Simulation summary

Crystal, System, Theory, Remark, ¹⁷O quadrupolar coupling constant C_Q [MHz]
amorphous In-Ga mixed oxide with a molar In-to-Ga ratio of 1:1, "O atom (bonded to 3 In; 3.00 Å from the defect) at an O vacancy (charge +2; the missing O was bonded to 3 In and 1 Ga; nearest metals In at 2.4 Å, In at 2.4 Å, Ga at 2.5 Å, In at 2.6 Å and Ga at 3.1 Å)", HSE06 on r2SCAN geometries, such values missed their lab check; a learned potential made the glass; includes a lasting rearrangement of the glass, 5.83
amorphous In-Ga-Zn-O (In:Ga:Zn = 3:1:1), "O atom (bonded to 2 In and 1 Ga; to 3 In and 1 Ga without the defect; 3.71 Å from the defect) at interstitial H (charge -1; as a hydroxyl; nearest metals Ga at 2.4 Å, Zn at 2.5 Å, In at 2.6 Å, In at 2.8 Å and In at 2.9 Å)", LAK on r2SCAN geometries, "such values missed their lab check; a learned potential made the glass; it may ionize in a larger cell; metals trap two of the electrons, and in HSE06 such forms are almost never as stable as charge +1; includes a lasting rearrangement of the glass", 2.68
amorphous In-Ga-Zn-O (In:Ga:Zn = 2:3:1), "O atom (bonded to 2 Ga and 1 Zn at 1.81 to 1.98 Å), non-defective cell, melt-quench realization 6", r2SCAN with semicore states, such values missed their lab check; a learned potential made the glass, 4.58
amorphous Ga-Zn oxide (Ga:Zn = 2:1), "O atom (bonded to 2 Ga and 1 Zn at 1.82 to 1.98 Å), defect-free, quenched sample 6", LAK on r2SCAN geometries, such values missed their lab check; a learned potential made the glass, 5.33
amorphous In-Ga-Zn-O (In:Ga:Zn = 3:2:1), "O atom (bonded to 2 In and 1 Ga at 1.83 to 2.28 Å), non-defective cell, melt-quench realization 7", r2SCAN with semicore states, such values missed their lab check; a learned potential made the glass, -3.73
amorphous In-Zn oxide (In:Zn = 2:1), "O atom (bonded to 2 In and 2 Zn at 1.97 to 2.23 Å), defect-free, quenched sample 7", LAK on r2SCAN geometries, such values missed their lab check; a learned potential made the glass, 2.37
amorphous In-Ga-Zn oxide (In:Ga:Zn = 2:1:3), "O atom (bonded to 1 In, 1 Ga and 2 Zn; 3.78 Å from the defect) at interstitial H (charge -1; as a hydroxyl; nearest metals Zn at 2.4 Å, Ga at 2.5 Å, Ga at 2.5 Å, Ga at 2.6 Å and Zn at 3.3 Å)", LAK on r2SCAN geometries, "such values missed their lab check; a learned potential made the glass; metals trap two of the electrons, and in HSE06 such forms are almost never as stable as charge +1; includes a lasting rearrangement of the glass; the sign means little, as η is near 1", -2.19
InGaZnO₄ with an amorphous structure, "O atom (bonded to 1 In, 1 Ga and 1 Zn; 2.95 Å from the defect) at an O vacancy holding one H (charge -1; as H on metal; the missing O was bonded to 1 In, 2 Ga and 1 Zn; nearest metals Zn at 1.9 Å, Ga at 1.9 Å, In at 2.5 Å, Ga at 2.9 Å and Ga at 3.1 Å)", LAK on r2SCAN geometries, "such values missed their lab check; a learned potential made the glass; it may ionize in a larger cell; metals trap two of the electrons, and in HSE06 such forms are almost never as stable as charge +1; includes a lasting rearrangement of the glass", 4.86
amorphous In-Ga-Zn oxide (In:Ga:Zn = 5:1:6), "O atom (bonded to 2 In and 1 Zn; 3.35 Å from the defect) at an O vacancy holding one H (charge -1; as H on metal; the missing O was bonded to 1 In, 1 Ga and 2 Zn; nearest metals Ga at 1.5 Å, Zn at 1.9 Å, In at 2.0 Å, Zn at 2.7 Å and Zn at 2.8 Å)", LAK on r2SCAN geometries, "such values missed their lab check; a learned potential made the glass; it may ionize in a larger cell; metals trap two of the electrons, and in HSE06 such forms are almost never as stable as charge +1", 4.05
amorphous In-Ga-Zn-O (In:Ga:Zn = 10:1:1), "O atom (bonded to 3 In and 1 Zn; 2.90 Å from the defect) at an O vacancy (charge +2; the missing O was bonded to 2 In and 1 Ga; nearest metals Ga at 1.3 Å, In at 2.4 Å, In at 2.5 Å, Zn at 2.9 Å and In at 3.3 Å)", LAK on r2SCAN geometries, such values missed their lab check; a learned potential made the glass; includes a lasting rearrangement of the glass, -1.17
amorphous In-Zn mixed oxide with a molar In-to-Zn ratio of 1:1, "O atom (bonded to 2 In and 1 Zn at 1.92 to 2.11 Å), non-defective cell, melt-quench realization 5", r2SCAN with semicore states, such values missed their lab check; a learned potential made the glass, 3.28
amorphous In-Ga mixed oxide with a molar In-to-Ga ratio of 2:1, "O atom (bonded to 2 In and 1 Ga at 1.85 to 2.11 Å), non-defective cell, melt-quench realization 6", r2SCAN with semicore states, such values missed their lab check; a learned potential made the glass, 5.33